{"formula": "clean GaAs(110) surface", "case": "neutral O atom on As's site, 1.35 nm² surface cell", "xc": "HSE06-D3(BJ)//r2SCAN+rVV10", "remark": "r2SCAN+rVV10 missed its lab check; includes a rearrangement of the surface", "surface segregation energy from the 6th atomic layer, negative if favorable [eV]": -1.37, "total-energy difference E_3rd layer − E_6th layer [eV]": -0.02, "ΔE_seg (L6 → L4), <0 favourable [eV]": -0.12}
{"formula": "a-In2O3", "case": "In atom (bonded to 6 O; 3.68 Å from the defect) at an O vacancy (charge +2; the missing O was bonded to 3 In; nearest metals In at 2.2 Å, In at 2.4 Å, In at 2.6 Å, In at 3.0 Å and In at 3.4 Å)", "xc": "r2SCAN meta-GGA", "remark": "such values missed their lab check, which had only other elements; a learned potential made the glass", "indium-115 quadrupolar coupling C_Q [MHz]": -376, "asymmetry parameter η of the electric field gradient tensor": 0.14}
{"formula": "bcc Mo Σ9 (114)[1-10] symmetric tilt grain boundary, N diffusion", "xc": "GGA-PBEsol", "remark": "the same calculation in r2SCAN missed its lab check", "total activation energy for diffusion along [1-10] [eV]": 1.41, "total activation energy for diffusion along [22-1] [eV]": 3.02, "minimum activation energy over directions, referenced to bulk diffusion [eV]": 0.62, "difference between grain-boundary and bulk activation energies plus segregation energy (lowest-barrier direction) [eV]": -1.64}
{"formula": "HfSiO4", "sg": "I41/amd", "case": "Ti on Hf's site next to interstitial H, charge 0, spin 1/2, about C1 symmetry, nucleus: O with 1 Si at 1.61 Å, 1 Ti at 2.03 Å and 1 Hf at 2.20 Å, 2.03 Å from the atom with the most spin", "xc": "HSE06 hybrid DFT", "principal component of A(¹⁷O) with the smallest absolute value [MHz]": 0.53, "¹⁷O HFC principal value Aii (second largest in magnitude) [MHz]": 7.84, "principal component of A(¹⁷O) with the largest absolute value [MHz]": 8.92, "A_iso^core(¹⁷O) [MHz]": 1.20}
{"formula": "single H atom on the (110) facet of NiAl terminated by both Al and Ni, precovered with 11.0 H per square nanometre", "case": "surface cell area 1.64 nm²", "xc": "rev-vdW-DF2", "remark": "this method missed its lab check on clean surfaces; the clean surface's cell may differ in width", "change in adsorption energy relative to the clean surface (positive = weaker binding) [eV]": 0.30}
{"formula": "RhAl (rhodium aluminide)", "sg": "Pm-3m, cubic", "case": "vacancy-assisted Co migration, replacing aluminum, with an aluminum-site vacancy as its partner", "xc": "r2SCAN meta-GGA", "QTAIM (Bader) net atomic charge of Co at the saddle point [e]": 0.44, "magnetic moment of Co at the transition state [μB]": 2.05, "relaxation volume at the saddle point [Å³]": 0.8, "nearest cobalt-rhodium distance at the transition state [Å]": 2.35}
{"formula": "oxygen-assisted abstraction RhCl(CO)2* + O* → RhCl(CO)* + CO2* on Rh(211) precovered with 7.5 O per nm²", "case": "surface cell area 1.07 nm²", "xc": "harmonic transition-state theory on r2SCAN+rVV10//rev-vdW-DF2", "remark": "the same calculation in rev-vdW-DF2 missed its lab check on clean surfaces' barriers; the layer rearranges into a higher form than its reference, and a lower one may exist; the barrier may be too high, as the path starts above the reactants' lowest state; the barrier may be too low, as DFT didn't follow the whole path; the slab's lower magnetic state isn't used; may be too fast, as any rise to the separated fragments isn't counted", "log₁₀(k1/s⁻¹), forward step, per site with θ = 1 for each adsorbed reactant, T = 200 °C": -5.1, "log₁₀(k1/s⁻¹), forward step, per site with θ = 1 for each adsorbed reactant, T = 300 °C": -1.9, "log₁₀(k1/s⁻¹), forward step, per site with θ = 1 for each adsorbed reactant, T = 400 °C": 0.4}
{"formula": "breaking of the Si-H bond of SiF3-H by OH⁻ ions accompanied by N(CH3)4⁺ in aqueous solution", "case": "3 extra explicit H2O, [preassociated etchant] = 1 M, associative alternative to the lowest-energy path found", "xc": "LC-ωPBE-D3(BJ)/SMD//B3LYP-D4", "remark": "this method missed its lab check; rough, as a constrained structure stands in for a saddle", "activation free energy at 25 °C (largest rise from the reactants or any earlier minimum) [kJ/mol]": 110.9}
{"formula": "layered hexagonal (held flat) ZnO with Se on 2.08% of the anion sites", "case": "Zn48O47Se periodic cell, no epitaxial constraint, relaxed lattice", "xc": "HSE06 on r2SCAN+rVV10 geometries", "remark": "not checked against measurements", "relative energy (wurtzite phase = 0) [meV per formula unit]": 141.4}
{"formula": "AbA–BcB stacking of bilayer MoSSe with its S-Mo-Se sheets in S-to-S contact", "case": "under -4% biaxial strain, stacking listed bottom to top, anions in uppercase", "xc": "optB86b-vdW", "remark": "not checked against measurements", "Ev vs. top-surface vacuum level [eV]": -5.123, "conduction band minimum relative to the top vacuum level [eV]": -3.974}
{"formula": "α-cristobalite SiO2(101) with a single-silanol density of 4.9 nm⁻²", "case": "band of the bend of OH bonded to Si (mixed with the Si-O stretch of OH bonded to Si; motion of the slab's own bonds; the lower in wavenumber of 2 such; 3 modes per cell) at the reacting site after the step B-O-H* + HfCl4 → B-O-HfCl3* + HCl (earlier: BCl3 binds at O-H and loses Cl as HCl, then H2O replaces the grafted group's Cl with OH, releasing HCl (twice)), cell area 1.6 nm²", "xc": "GGA-PBEsol", "remark": "not checked against measurements; the product may have lower forms", "IR intensity per cell from the dynamic dipole normal to the surface [km/mol]": 140}
{"formula": "diamond (carbon)", "case": "Mo substitutional (MoC), charge +1, spin 1/2, about C2v symmetry, nucleus: C with 3 C at 1.50 to 1.52 Å and 1 Mo at 1.85 Å, 1.85 Å from the atom with the most spin, mean of 2 alike", "xc": "DD-PBE0 on HSE06 geometries", "carbon-13 contact hyperfine coupling [MHz]": -13.2, "¹³C anisotropic hyperfine parameter b (A∥ = a + 2b) [MHz]": -0.85, "Voronoi atomic spin population ρ [electrons]": 0.016}
{"formula": "gas-phase abstraction Cu(Me-amd) + Cl → Cu(CH3NC(CH2)NCH3) + HCl", "case": "Me-amd: N,N'-dimethylacetamidinate", "xc": "transition-state theory with Eckart tunneling on ωB97M-V//ωB97X-D3(BJ)", "remark": "not checked against measurements; the pair may be trapped as a complex", "log10 k_HPL at 100 °C (k in cm³/molecule/s)": -10.6, "log10 k_HPL at 200 °C (k in cm³/molecule/s)": -10.8, "log10 k_HPL at 300 °C (k in cm³/molecule/s)": -10.9, "log10 k_HPL at 400 °C (k in cm³/molecule/s)": -11.0}
{"formula": "amorphous HfO2 with 6.7 OH per nm²", "case": "surface O atom (bonded to 3 Hf; 3.9 Å below the adsorbate-free surface's top heavy atom) beside reacted WCl6 (split into Cl5W (on Hf and O) and Cl (on Hf)), coverage 0.84 per nm²", "xc": "r2SCAN on r2SCAN+rVV10 geometries", "remark": "one small patch, and a learned potential made the glass; other products may be lower", "Bader atomic charge q(O) in the electronic ground state [e]": -1.28, "atoms-in-molecules (AIM) charge on O with the core vacancy present and its charge counted [e]": -0.78}
{"formula": "amorphous Y2O3", "case": "one He atom, at one cell's lowest site, centred 1.78 Å from the nearest atom of the undisturbed glass, closest contact He to O 2.42 Å, at rest", "xc": "r2SCAN+rVV10", "remark": "a learned potential made the glass; bonds of the glass change; counted from a lower form of the glass", "net charge on the He atom by Bader partitioning [e]": -0.04, "maximum displacement magnitude among the glass matrix atoms [Å]": 1.16, "deformation energy of the glass [eV]": 0.04}
{"formula": "the reaction SiH2Cl2* → SiHCl2* + H* on Si-terminated NiSi2(111) precovered with 15.6 Si per nm²", "case": "1.15 nm² cell", "xc": "rev-vdW-DF2", "remark": "this method missed its lab check on clean surfaces' barriers", "transition-state energy relative to the adsorbed reactant [eV]": 0.71, "transition-state energy referenced to the vapour-phase reactant [eV]": 0.40, "ΔEa,app (covered − clean), with gas-phase reference states [eV]": 0.25}
{"formula": "amorphous mixed oxide of indium, gallium and zinc in the atomic proportions 3:2:1", "case": "In atom (bonded to 6 O; to 5 O without the defect; 2.60 Å from the defect) at interstitial H (charge +1; as a hydroxyl; nearest metals In at 2.6 Å, In at 2.7 Å, In at 2.7 Å, Ga at 2.8 Å and In at 3.0 Å)", "xc": "HSE06 on r2SCAN geometries", "remark": "such values missed their lab check, which had only other elements; a learned potential made the glass", "indium-115 quadrupolar coupling C_Q [MHz]": -276}
{"formula": "InP (indium(III) phosphide)", "sg": "F-43m, cubic", "case": "screw-oriented perfect dislocation, Burgers vector 1/2⟨110⟩, line along ⟨110⟩, core structure: glide set, reconstructed with a double period, dipole array with cores 20 Å apart", "xc": "r2SCAN meta-GGA", "remark": "this method missed its lab check; the lowest core is split in two, so its energy depends on the cell", "core energy relative to the lowest-energy core structure in r2SCAN [eV/Å]": 0.011}
{"formula": "HBr adsorbed on Al-terminated D023-ZrAl3(110)", "xc": "r2SCAN+rVV10//rev-vdW-DF2", "remark": "the same calculation in rev-vdW-DF2 missed its lab check", "ΔE_ads (negative for stable adsorption) [eV]": -0.28}
{"formula": "HF2⁻-induced splitting of TaO(OH)2-OTaO(OH)2 (Ta2O5 model cluster) at its Ta–O bond under aqueous conditions", "case": "pathway with the entering group first bound to the metal, at 1 M etchant with 4 more explicit waters", "xc": "PBE0-D3(BJ)/SMD//B3LYP-D4", "remark": "this method missed its lab check; no saddle was found, so a constrained structure stands in for it; includes the metal's uptake of water; the metal may hold too few waters; forms with a further bridge, which can be much lower, were left out", "G_rel of the second TS (H transfer and Ta–F bond formation, 25 °C, zero at the isolated reactants) [kJ/mol]": -87.0}
{"formula": "adsorbed bismuth cluster of 3 atoms on single-layer MoTe2", "case": "no chemical reaction with the support", "xc": "r2SCAN+rVV10", "remark": "this method missed its lab check", "E_upright/heaped − E_flat [eV]": 1.09}
{"formula": "amorphous mixed oxide of indium, gallium and zinc in the atomic proportions 2:1:3", "case": "O atom (bonded to 1 In, 1 Ga and 1 Zn; 3.70 Å from the defect) at interstitial H (charge -1; as a hydroxyl; nearest metals Zn at 2.5 Å, Zn at 2.6 Å, In at 2.8 Å, Ga at 3.0 Å and In at 3.2 Å)", "xc": "LAK on r2SCAN geometries", "remark": "such values missed their lab check; a learned potential made the glass; it may ionize in a larger cell; metals trap two of the electrons, and in HSE06 such forms are almost never as stable as charge +1; includes a lasting rearrangement of the glass", "¹⁷O quadrupole coupling C_Q (eQV_zz/h) [MHz]": 4.48}
{"formula": "reaction of ReCl5 with Si2H6 to form Re(SiH3)Cl4 and SiH3Cl in the gas phase", "xc": "transition-state theory with Eckart tunneling on PW6B95-D3(BJ)//ωB97X-D3(BJ) (ωB97X-V for some structures)", "remark": "not checked against measurements; a lower saddle may exist; part of the path wasn't followed, so the barrier may be higher; strong spin-orbit coupling is left out", "log10 k_HPL at 100 °C (k in cm³/molecule/s)": -24.7, "log10 k_HPL at 200 °C (k in cm³/molecule/s)": -22.6, "log10 k_HPL at 300 °C (k in cm³/molecule/s)": -21.2, "log10 k_HPL at 400 °C (k in cm³/molecule/s)": -20.2}
{"formula": "rock salt AlN with Be on 4.17% of the cation sites and Sn on 4.17% of the cation sites", "case": "stress-free, one quasi-random Al44Be2Sn2N48 cell", "xc": "GGA-PBEsol", "remark": "the same calculation in r2SCAN+rVV10 missed its lab check", "relative energy (wurtzite phase = 0) [meV per formula unit]": 265.3}